1. Tl2PoBr6 in P21/c: r2SCAN+rVV10 calculated SOC-corrected minimum direct gap 1.87 eV
2. C22H16F6N4O8S2U in P-1: r2SCAN+rVV10 calculated SOC-corrected minimum direct gap 1.83 eV
3. Li2ZrWN4 in Pmn21: r2SCAN calculated SOC-corrected minimum direct gap 2.72 eV
4. TlSc(SO4)2 in C2/m: r2SCAN calculated SOC-corrected minimum direct gap 5.04 eV